PET-OMat-S (machine-learned potential) run on tetragonal Na2FeCoAs2 in P-4m2, no. 115 finished: compression modulus = 44 GPa
r2SCAN run on cubic tantalum monoxide (TaO) in Pm-3m, no. 221 finished: compression modulus = 283 GPa
PET-OMat-S (machine-learned potential) run on tetragonal La2AuCoSb4 in P-4m2, no. 115 finished: compression modulus = 63 GPa
PET-OMat-S (machine-learned potential) run on monoclinic ordered Ga0.5Al0.5P0.5Sb0.5 in Pm, no. 6 finished: compression modulus = 59 GPa
PET-OMat-S (machine-learned potential) run on tetragonal RuCuAl in I4mm, no. 107 finished: compression modulus = 162 GPa
GFN1-xTB (tight binding) run on zinc-blende GaP in F-43m finished: compression modulus = 69 GPa; vs expt.: bulk modulus = 88 GPa (293 K)
PBEsol run on ScAl3C3 in P-6m2 finished: compression modulus = 130 GPa
PET-OMAD-S (machine-learned potential) run on monoclinic WGeSi in C2/m, no. 12 finished: compression modulus = 200 GPa
PW91 run on tetragonal Pt2LaZn in P4/mmm, no. 123 finished: compression modulus = 112 GPa
PET-OMat-S (machine-learned potential) run on trigonal ordered Ga0.5Al0.5N in P3m1, no. 156 finished: compression modulus = 179 GPa
PET-OMat-S (machine-learned potential) run on layered hexagonal aluminum nitride finished: compression modulus = 200 GPa; vs expt.: AlN (wurtzite, P63mc): bulk modulus = 208 GPa
EAM (force field) run on tetragonal Pd3Au5 in P4mm, no. 99 finished: compression modulus = 175 GPa
PBEsol run on trigonal ordered Hg0.5Zn0.5Se in P3m1, no. 156 finished: compression modulus = 56 GPa
PBE run on hexagonal VWC2 in P-6m2, no. 187 finished: compression modulus = 274 GPa
GFN1-xTB (tight binding) run on hexagonal titanium (Ti) in P6/mmm, no. 191 finished: compression modulus = 143 GPa; vs expt.: bulk modulus = 138 GPa (ω)
PET-OMAD-S (machine-learned potential) run on trigonal ordered Cd0.5Zn0.5S in P3m1, no. 156, lattice parameters set to CdZnSe2 values finished: compression modulus = 34 GPa